{"formula": "a free-standing (001) film of 6 cation layers cut from monoclinic (P21/c) ZrO2", "case": "with 1 HCl taken up on each face per 27 Å² cell", "xc": "r²SCAN+rVV10", "remark": "not checked against measurements; sensitive to the arrangement of H", "mean bond length of O bound to 4 cations (at the face with the lower vacuum level) [Å]": 2.21, "mean Bader charge of O bound to 4 cations (at the face with the lower vacuum level) [e]": -1.36, "mean bond length of OH bound to 2 cations (at the face with the lower vacuum level) [Å]": 2.15, "mean Bader charge of OH bound to 2 cations (at the face with the lower vacuum level) [e]": -0.68}
{"formula": "a free-standing (111) film of 5 cation layers cut from polar orthorhombic (Pca21) HfO2", "case": "polar axis c, 1×2 cell, with 1 × (F⁻ added on the positive face and O replaced by F on the negative face) per 90 Å² cell", "xc": "r²SCAN+rVV10", "remark": "not checked against measurements", "mean bond length of O bound to 4 cations (at the polarization's negative face) [Å]": 2.18, "mean Bader charge of O bound to 4 cations (at the polarization's negative face) [e]": -1.33}